DFT results

monoclinic Fe5Co3Ni2 [P2/m], (112) face; r2SCAN; work function 4.8 eV
triclinic CdBr3Cl2 [P-1], (1-21) face; r²SCAN+rVV10; surface energy 0.2 J/m²
monoclinic Cu6B12O25 [C2]; r²SCANh; calculated band gap 2.0 eV
monoclinic Zn2Sc2S5 [Cc]; r²SCAN+rVV10; magnetic moment 0.0 μB per atom
Pd2O3 [P2/m]; r2SCAN; formation energy -0.5 eV per atom
monoclinic InSbSe3 [C2/m]; r²SCAN+rVV10; magnetic moment 0.0 μB per atom
tetragonal VRu3Ge2 [P4/nmm], (001) face; r2SCAN; surface energy 1.2 J/m²
Sr3RhO5 [P4/mbm]; r2SCAN; density 5.64 g/cm³; energy above competing phases 22 meV/atom; cohesive energy 5.16 eV/atom; states at Fermi level 0.31 per eV per atom
Ge3Se4 [P-3m1]; r²SCAN+rVV10; volume 23 Å³ per atom
hexagonal Ti17W16B32C17 [P-6m2]; r2SCAN; volume 9 Å³ per atom
LiCa3OsO6 [R-3c]; HSE06; calculated least direct gap 2.73 eV; density 5.16 g/cm³; energy above competing phases -31 meV/atom
w-BN [P63mc], (21-30) surface; r2SCAN; surface energy 2.3 J/m²
tetragonal Ta3Ni4Sn4 [I-42m], (103) face, non-spin-polarized; r2SCAN; work function 4.5 eV
InVO3 [Pcca]; r²SCAN+U (remark: the magnetic order is undecided); magnetic moment 0.4 μB per atom
orthorhombic Sr2AlO3 [Immm]; r2SCAN (remark: the magnetic order is undecided); magnetic moment 0.1 μB per atom
hexagonal YAlB4 [P6/mmm]; r2SCAN; shear modulus 106 GPa; Young's modulus 267 GPa